cubic ordered Ca₃Sn₀.₂₅Si₀.₇₅O in Im3̄m, #229
functional: hybrid DFT (HSE06)
remark: doubtful: it includes the strain energy of another functional's geometry
energy of mixing from Ca3SnO and Ca3SiO in the Pm-3m structure: 2.610 meV/atom